Simulation summary

Task: estimate the HSE06 result for Zr4Ru (I4/m).
Answer: computed electronic band gap 0.00 eV